Simulation summary

| Formula | Theory | Shortest adsorbate-to-substrate C–Mo bond distance [angstrom] | Shortest adsorbate-to-substrate H–Mo bond distance [angstrom] | Shortest adsorbate-to-substrate O–Mo bond distance [angstrom] | d(C–H) in the adsorbate [angstrom] | r_max(C–C), adsorbate-internal bonds [angstrom] | d(C–O) in the adsorbate [angstrom] |
|---|---|---|---|---|---|---|---|
| CH3C(CH2)OH adsorbed on Mo(110) | rev-vdW-DF2 | 2.18 | 2.06 | 2.27 | 1.15 | 1.51 | 1.48 |